{"formula": "NiRu", "sg": "P4/mmm", "xc": "TM", "heat of formation [eV per atom]": 0.2}
{"formula": "PtB", "sg": "P-3m1", "xc": "LDA", "remark": "doubtful: it includes the strain energy of another functional's geometry", "heat of formation [eV per atom]": -0.2}
{"formula": "LiLaSTe", "sg": "P3m1", "xc": "MACE-MPA-0 (machine-learned potential)", "heat of formation [eV per atom]": -1.6}
{"formula": "ScCuTe₂", "sg": "P4̄2₁m", "xc": "GAM", "heat of formation [eV per atom]": -0.4}